{"compound": "AcB4O6N", "space_group": "Pmn21, orthorhombic", "method": "r²SCAN", "density [g/cm³]": 6.04, "cohesive energy [eV/atom]": 6.78}
{"compound": "BaSrAgGe2", "space_group": "Cmcm, orthorhombic", "method": "GGA-PBE", "density [g/cm³]": 5.40, "energy above competing phases [meV/atom]": 43, "cohesive energy [eV/atom]": 3.18, "states at Fermi level [per eV per atom]": 0.41}
{"compound": "Zr3N4", "space_group": "P2/m, monoclinic", "method": "r²SCAN", "density [g/cm³]": 5.07, "cohesive energy [eV/atom]": 6.65, "observed": "Zr3N4 (cubic (c-Zr3N4), I-43d): density 7.15 g/cm³"}
{"compound": "LaZrSi", "space_group": "P4/nmm, tetragonal", "method": "r²SCAN", "density [g/cm³]": 5.64, "cohesive energy [eV/atom]": 5.41, "states at Fermi level [per eV per atom]": 0.797}
{"compound": "MgNb2O6", "space_group": "P-31m, trigonal", "method": "r²SCAN", "density [g/cm³]": 4.86, "energy above competing phases [meV/atom]": 105, "cohesive energy [eV/atom]": 6.40, "observed": "MgNb2O6 (magnocolumbite, Pbcn): density 4.99 g/cm³"}
{"compound": "β-CdUO4", "method": "r2SCAN+rVV10", "density [g/cm³]": 8.15, "energy above competing phases [meV/atom]": 5, "cohesive energy [eV/atom]": 5.80}
{"compound": "Ca3Y3Pd6H", "space_group": "R3, rhombohedral", "system": "no spin", "method": "r²SCAN", "density [g/cm³]": 6.19, "cohesive energy [eV/atom]": 4.25, "states at Fermi level [per eV per atom]": 0.314}
{"compound": "B1 SrO", "method": "r²SCAN", "density [g/cm³]": 5.01, "energy above competing phases [meV/atom]": -830, "cohesive energy [eV/atom]": 5.29, "observed": "density 5.1 g/cm³ (cubic, 298 K), cohesive energy 1002 kJ/mol (heats of formation)"}
{"compound": "Cd2(PO4)(OH)", "space_group": "P-1, triclinic", "method": "r2SCAN+rVV10", "density [g/cm³]": 4.88, "cohesive energy [eV/atom]": 4.36}
{"compound": "LiCaN", "space_group": "Pnma, orthorhombic", "method": "r²SCAN", "density [g/cm³]": 2.39, "energy above competing phases [meV/atom]": -37, "cohesive energy [eV/atom]": 3.59}
{"compound": "Ca3Pt", "space_group": "Pnma", "method": "r²SCAN", "density [g/cm³]": 4.31, "energy above competing phases [meV/atom]": 5, "cohesive energy [eV/atom]": 3.62, "states at Fermi level [per eV per atom]": 0.56}
{"compound": "Sc2Zr3Te10", "space_group": "C2/m", "method": "GGA-PBE", "density [g/cm³]": 5.76, "energy above competing phases [meV/atom]": 35, "cohesive energy [eV/atom]": 4.32, "states at Fermi level [per eV per atom]": 0.31}
{"compound": "NiRhSb2Te2", "space_group": "Pm", "method": "r²SCAN", "density [g/cm³]": 8.05, "cohesive energy [eV/atom]": 3.65, "states at Fermi level [per eV per atom]": 0.428}
{"compound": "Cs6Al4O9", "space_group": "R-3m, rhombohedral", "method": "GGA-PBE", "density [g/cm³]": 4.60, "energy above competing phases [meV/atom]": 14, "cohesive energy [eV/atom]": 4.68}
{"compound": "Ba2PtH", "space_group": "P3m1, trigonal", "method": "r2SCAN+rVV10", "density [g/cm³]": 6.15, "energy above competing phases [meV/atom]": 112, "cohesive energy [eV/atom]": 3.83, "states at Fermi level [per eV per atom]": 0.76}
{"compound": "LaCuSi", "space_group": "P63/mmc, hexagonal", "method": "r²SCAN", "density [g/cm³]": 5.93, "energy above competing phases [meV/atom]": -41, "cohesive energy [eV/atom]": 4.83, "states at Fermi level [per eV per atom]": 0.29}
{"compound": "Ba5Te2O11", "space_group": "Immm", "method": "r2SCAN+rVV10", "density [g/cm³]": 6.24, "energy above competing phases [meV/atom]": 48, "cohesive energy [eV/atom]": 5.08}
{"compound": "LaGeBO5", "space_group": "P31", "method": "r²SCAN", "density [g/cm³]": 5.15, "energy above competing phases [meV/atom]": -5, "cohesive energy [eV/atom]": 6.30}
{"compound": "Ba4Sr2Al9", "space_group": "R-3m, rhombohedral", "method": "r²SCAN", "density [g/cm³]": 3.74, "energy above competing phases [meV/atom]": 16, "cohesive energy [eV/atom]": 3.22, "states at Fermi level [per eV per atom]": 0.51}
{"compound": "CaCoAlO4", "space_group": "P21/m", "method": "r²SCAN", "density [g/cm³]": 4.22, "energy above competing phases [meV/atom]": 4, "cohesive energy [eV/atom]": 5.74}
{"compound": "RbNi2P2", "space_group": "I4/mmm", "method": "GGA-PBE", "density [g/cm³]": 4.36, "energy above competing phases [meV/atom]": -31, "cohesive energy [eV/atom]": 3.95, "states at Fermi level [per eV per atom]": 0.49}
{"compound": "Li3Pd", "space_group": "Fm-3m, cubic", "method": "r²SCAN", "density [g/cm³]": 3.65, "energy above competing phases [meV/atom]": 4, "cohesive energy [eV/atom]": 2.47, "states at Fermi level [per eV per atom]": 0.25}
{"compound": "BaNi12B6", "space_group": "R-3m, rhombohedral", "method": "r²SCAN", "density [g/cm³]": 7.62, "energy above competing phases [meV/atom]": -30, "cohesive energy [eV/atom]": 5.32, "states at Fermi level [per eV per atom]": 0.47}
{"compound": "ZrTi2Ga", "space_group": "Cmcm", "method": "r²SCAN", "density [g/cm³]": 5.80, "energy above competing phases [meV/atom]": 29, "cohesive energy [eV/atom]": 4.85, "states at Fermi level [per eV per atom]": 1.08}
{"compound": "Pb2(BF4)F3", "space_group": "Cm", "method": "r2SCAN+rVV10", "density [g/cm³]": 6.35, "energy above competing phases [meV/atom]": 13, "cohesive energy [eV/atom]": 4.68}
{"compound": "LiSbO2", "space_group": "C2/c, monoclinic", "method": "optB86b-vdW", "density [g/cm³]": 4.39, "energy above competing phases [meV/atom]": 48}
{"compound": "CsLaBe4N4", "space_group": "P4/mbm", "method": "r2SCAN+rVV10", "density [g/cm³]": 4.41, "energy above competing phases [meV/atom]": 23, "cohesive energy [eV/atom]": 5.15}
{"compound": "Ta2In2C", "space_group": "R-3m, rhombohedral", "method": "r²SCAN", "density [g/cm³]": 11.70, "cohesive energy [eV/atom]": 5.98, "states at Fermi level [per eV per atom]": 0.421}
{"compound": "ZrGeTe", "space_group": "P4/nmm", "method": "GGA-PBEsol", "density [g/cm³]": 7.66, "states at Fermi level [per eV per atom]": 0.22, "observed": "density 7.66 g/cm³ (tetragonal, X-ray density)"}
{"compound": "LiMg6Zn2ScO10", "space_group": "C2/m, monoclinic", "method": "r²SCAN", "density [g/cm³]": 4.27, "energy above competing phases [meV/atom]": 30, "cohesive energy [eV/atom]": 5.09}
{"compound": "ScZr2Po4Te2", "space_group": "C2/m, monoclinic", "method": "r2SCAN+rVV10", "density [g/cm³]": 7.55, "energy above competing phases [meV/atom]": 33, "states at Fermi level [per eV per atom]": 0.23}
{"compound": "Gd2PtAl4Si2", "space_group": "I4/mmm, tetragonal", "method": "r²SCAN", "density [g/cm³]": 6.52, "energy above competing phases [meV/atom]": 4, "cohesive energy [eV/atom]": 4.94, "states at Fermi level [per eV per atom]": 0.34}